Calculated properties

Cs2 Hg1 Rb2 Sb2 (space group R-3m), on the lattice of Cs2K2HgSb2 / r2SCAN / VRH shear modulus G 4.96 GPa / aggregate Young's modulus Y (VRH) 13.24 GPa / c11 20.56 GPa / c12 9.77 GPa / c13 7.51 GPa
C3 N6 Y2 (space group R-3c) / DD-r2SCANH / calculated band gap 6.43 eV
Cr1 Na2 O4 (space group R-3), +1% biaxial strain in the (0001) plane / r2SCAN / strain energy per atom 0.657 meV atom⁻¹ / avg. in-plane stress (+ = tension) 0.738 GPa
B2 Ga2 In1 Sb5 (space group R3m) / PBEsol / E_form 0.29 eV/atom
Mo1 Ru2 (space group C2/m), +1% uniaxial strain along [100] / r2SCAN / d_max from Ru to its first coordination shell 2.819 Å / mean transverse strain ε_trans -0.267 %
Ag1 B1 Ga1 K1 O4 (space group I-4) / RPA@r2SCAN / E_form -1.81 eV/atom
Cu1 Mo3 (space group Pm-3n) / r2SCAN / volume 14.6 Å³/atom
CrFCl2 (space group Immm) / TASK / directional harmonic mean hole mass ⟨1/m_h*⟩⁻¹ 2.095 m_e / highest spin magnetic moment among all atomic sites 2.924 Bohr magnetons
Au1 Fe1 Pd4 (space group Pmmm), spins up-up-down-down / WC / highest spin magnetic moment among all atomic sites 3.196 Bohr magnetons / ΔE vs. the FM-start solution 70.83 meV per Fe atom
Hf8Ni4As3P (space group Cm), +1.5% biaxial strain in the (001) plane / HSE06 / calculated band gap 0.00 eV
Co6 Hf4 Mg3 Zn1 (space group Pm) / r2SCAN / E_form 0.02 eV/atom
Au2 Cu1 Sn1 (space group Fm-3m), at 6 GPa / LDA / N(E) within ~0.2 eV of E_F 0.266 states/eV per atom / average Fermi velocity 9.244 10⁵ m/s